Computed values

HSE06 predicts that K₂YScTe₈ (space group P422) has a B_0 of 30 GPa.

MACE-MPA-0 (machine-learned potential) predicts that NiCuAl₃ (space group P3m1) has a B_0 of 130 GPa.

SevenNet-l3i5 (machine-learned potential) predicts that Sc₂NbSi₂ (space group P4/mbm) has a B_0 of 125 GPa.

r²SCAN predicts that ZnHg3Se4 (space group Cm) has a B_0 of 51 GPa.

PET-OMAD-S (machine-learned potential) predicts that Ru₂Ir₃Zn (space group P4/mmm) has a B_0 of 279 GPa.

GAM predicts that Be₂Ge₂PSbAs₂ (space group C2) has a B_0 of 61 GPa.

PBEsol predicts that TiTaNi2Al3Si (space group Pmm2) has a B_0 of 156 GPa.

PBEsol predicts that CdHgSe₂ (space group Cm) has a B_0 of 52 GPa.

SevenNet-l3i5 (machine-learned potential) gives Cs₂AlF₅ (space group P4/mmm) a B_0 of 23 GPa.

SevenNet-l3i5 (machine-learned potential) gives La₃Co₃Bi (space group P6₃/m) a B_0 of 52 GPa.

r²SCAN gives Ta₅Mn₄Fe (space group P4/mmm) a B_0 of 246 GPa.

HSE06 predicts that Nb₂VC₂ (space group P4/mbm) has a B_0 of 302 GPa.

WC predicts that Mg₃HgTe₂Se₂ (space group Cmm2) has a B_0 of 43 GPa.

MACE-MPA-0 (machine-learned potential) predicts that Ti₃Rh₂Pd (space group P4/mmm) has a B_0 of 170 GPa.

PBEsol gives CoNi₃B₄ (space group Pm) a B_0 of 293 GPa.

MACE-MPA-0+D3(BJ) (machine-learned potential) predicts that K₃Rb₅Pd₄S₄Se₄ (space group P1) has a B_0 of 31 GPa.

PBEsol predicts that Ta₃NbPt₈ (space group Immm) has a B_0 of 274 GPa.

MACE-MPA-0 (machine-learned potential) predicts that double perovskite Sr₂InReO₆ has a B_0 of 130 GPa.

SevenNet-l3i5 (machine-learned potential) gives SnGeSb3O10 (space group C2) a B_0 of 110 GPa.

PBEsol predicts that SrAg₂Te₂ (space group I4/mmm) has a B_0 of 50 GPa.

PBEsol predicts that Hf₄Zr₂TiN₇ (space group R3m) has a B_0 of 277 GPa.

PBEsol gives K₃In₂Br₅ (space group I4/mmm) a B_0 of 18 GPa.

Stillinger-Weber (force field) predicts that Hg₃ZnS₄ (space group Cm) has a B_0 of 69 GPa.

PBEsol gives Ti3Fe5RuSi3 (space group Imm2) a B_0 of 252 GPa.

PBEsol predicts that Nb₈Ni₃Pt (space group C2/m) has a B_0 of 205 GPa.

PBEsol gives RuSnSe (space group P2₁/c) a B_0 of 116 GPa.

SOGGA predicts that HfZrSiGeO₈ (space group I-4m2) has a B_0 of 220 GPa.

PET-OMAD-S (machine-learned potential) gives Pt₇Cu₄ (space group P-1) a B_0 of 218 GPa.

r²SCAN predicts that Rb₂TeSe₂ (space group Cmc2₁) has a B_0 of 16 GPa.

PET-OMAD-S (machine-learned potential) gives CsLuTe₂ (space group R-3m) a B_0 of 28 GPa.

rVV10 gives ScBi₂SbSe₆ (space group Cm) a B_0 of 36 GPa.

MACE-MPA-0 (machine-learned potential) gives In₂CoNiSb₂ (space group R3m) a B_0 of 75 GPa.